Simulation summary

We ran r2SCAN+rVV10 on the neutral Cu interstitial in ruthenium(III) bromide [P6_3/mcm] (24-atom cell, Ru-rich growth conditions) and found that its defect formation energy is 0.07 eV.
When the (10-10) surface of TaAu5 [P-62m] (17.1 Å thick film) is calculated with DFT-PBEsol, the density of states within about 0.2 eV of the Fermi level is 0.520 states/eV per atom.
We ran optB86b-vdW on Rb3RhH6 [Fm-3m] and found that its calculated band gap is 2.93 eV.
When Sb on the As site in ordered Ga0.75Al0.25P0.5As0.5 [Amm2] (on 1 of 8 sublattice sites) is calculated with r2SCANh, the calculated widest gap near the Fermi level is 1.867 eV and the calculated gap between filled and empty levels is 1.867 eV.
We ran DFT-PBEsol on As on the Te site (site 3 of 3) in ordered HgS0.2Se0.2Te0.6 [Cm] (on 1 of 9 sublattice sites) and found that its lattice constant a is 7.684 Å, its lattice constant b is 4.439 Å, its lattice constant c is 18.43 Å, its mean distance from the doped site to its 4 nearest neighbours is 2.557 Å and its change in volume per atom is -1.621 %.
We ran HSEsol on the (110) surface of V3Mo [Cmcm] (4.9 Å thick film) and found that its work function is 3.93 eV.
We ran DFT (r2SCAN) on Mn on the Mg site in MgTb [Pm-3m] (dopant: Mn, 25%) and found that its density of states within about 0.4 eV of the Fermi level is 2.079 states/eV per atom, its spin polarisation near the Fermi level is -56.69 %, its net spin moment of the cell is 28.89 μB and its largest spin moment on one atom is 5.988 μB.
When the (11-20) surface of CsMnInCl6 [P312] (13.1 Å thick film) is calculated with optB88-vdW, the net moment is 0.56 μB per atom.
We ran hybrid DFT (HSE06) on the (10-10) surface of MgCu5 [R32] (5.2 Å thick film) and found that its work function is 3.97 eV.
When Ti4BTe2 [I4/m] is calculated with hybrid DFT (HSE06), the density of states within about 0.4 eV of the Fermi level is 0.626 states/eV per atom.
We ran HSEsol on a neutral vacancy on the Cu sublattice (site 2 of 3) in CaCu12 [C2/m] (supercell of 26 atoms) and found that its density of states within about 0.4 eV of the Fermi level is 0.233 states/eV per atom.
We ran HSEsol on In7N2PAs4 [Imm2] and found that its calculated gap between filled and empty levels is 0.046 eV.